With r2SCAN+rVV10, we obtain for the reaction HfI4 → HfI3* + I* at a full inhibitor layer of acetic acid (bound by AcOH → C2H3O2* + ½ H2; 6.7 per nm²) on bare Cu(111) (1.48 nm² cell) (remark: not checked against measurements; a higher saddle may lie on the way; from a constrained structure, not a true saddle; the inhibitors move aside, over an unknown barrier; the top may be a constrained point on the way into the layer) an apparent barrier (transition state vs. separated reactants) of 0.06 eV and a transition-state destabilization by the inhibitor (positive if raised), inhibited minus uninhibited surface at their respective best sites of 2.69 eV. Calculations on cleavage of iodine from surface-bound SiFI3, with SiFI2 and I both staying adsorbed, on NbSi2(10-12) terminated by silicon with harmonic transition-state theory on RPBE//rev-vdW-DF2 yield a log10 of the site-normalized backward rate constant in s⁻¹ at unit coverages, 300 °C of 0.6 and a log10 of the probability of reaction per surface impingement from the gas at 300 °C of -8.2.